Calculated properties

Crystal & Space group & Theory & Result \\
\hline
In$_2$AlAs$_3$ & Imm2, #44 & revPBE & calculated direct band gap 0.435 eV \\
Gd3RuIr & P63/m & PBE+U & E$_f$ -0.42 eV per atom \\